* Li (Fm-3m): r²SCAN with spin–orbit coupling (remark: not checked against measurements) total Fermi surface area, summed over both spins 31.7 Å⁻², vF (Fermi-surface average) 9.34 ×10⁵ m/s, Fermi-level DOS per atom 0.471 states/(eV atom)
* D019 Ni₃Sn: r²SCAN (remark: not checked against measurements) total Fermi surface area, summed over both spins 24.1 Å⁻², vF (Fermi-surface average) 4.24 ×10⁵ m/s, Fermi-level DOS per atom 0.523 states/(eV atom)
* rocksalt CTi: r²SCAN (remark: not checked against measurements) total Fermi surface area, summed over both spins 13.1 Å⁻², vF (Fermi-surface average) 6.95 ×10⁵ m/s, Fermi-level DOS per atom 0.125 states/(eV atom)
* Ni₂ScSi₂ (#139): HSE06 (remark: not checked against measurements) total Fermi surface area, summed over both spins 33.5 Å⁻², vF (Fermi-surface average) 6.51 ×10⁵ m/s, Fermi-level DOS per atom 0.491 states/(eV atom)
* AlLuPd (#189): HSE06 (remark: not checked against measurements; the lattice has imaginary phonons at 295 K in one or more functionals) total Fermi surface area, summed over both spins 24.8 Å⁻², vF (Fermi-surface average) 6.62 ×10⁵ m/s, Fermi-level DOS per atom 0.485 states/(eV atom)
* InLuPd (#189): RPBE (remark: not checked against measurements) total Fermi surface area, summed over both spins 19.8 Å⁻², vF (Fermi-surface average) 4.88 ×10⁵ m/s, Fermi-level DOS per atom 0.749 states/(eV atom)
* Al₂Mg (#141): LAK (remark: not checked against measurements) total Fermi surface area, summed over both spins 39.4 Å⁻², vF (Fermi-surface average) 12.3 ×10⁵ m/s, Fermi-level DOS per atom 0.378 states/(eV atom)
* MnP-type NiSi (#62): PBEsol (remark: not checked against measurements) total Fermi surface area, summed over both spins 24.3 Å⁻², vF (Fermi-surface average) 7.35 ×10⁵ m/s, Fermi-level DOS per atom 0.252 states/(eV atom)
* NiSi2 (Fm-3m): RPBE (remark: not checked against measurements) total Fermi surface area, summed over both spins 24.3 Å⁻², vF (Fermi-surface average) 8.14 ×10⁵ m/s, Fermi-level DOS per atom 0.299 states/(eV atom)
* AuCu3-type In₃Y (#221): PBEsol (remark: not checked against measurements) total Fermi surface area, summed over both spins 27.6 Å⁻², vF (Fermi-surface average) 9.25 ×10⁵ m/s, Fermi-level DOS per atom 0.507 states/(eV atom)
* YRh5 (P6/mmm): r²SCAN (remark: not checked against measurements; the lattice has imaginary phonons at 295 K in one or more functionals) total Fermi surface area, summed over both spins 42.3 Å⁻², vF (Fermi-surface average) 4.41 ×10⁵ m/s, Fermi-level DOS per atom 1.17 states/(eV atom)
* L12 Ag₃Mg (#221): r²SCAN (remark: not checked against measurements) total Fermi surface area, summed over both spins 35.6 Å⁻², vF (Fermi-surface average) 14.1 ×10⁵ m/s, Fermi-level DOS per atom 0.277 states/(eV atom)